Simulation summary

## Mo2 Si4 Ta1 (Amm2)
rMS-RPBEl results
remark: doubtful: it includes the strain energy of another functional's geometry
Mo3Si4–Ta3Si4 mixing energy (I4/mmm endmembers as reference): -0.556 meV per atom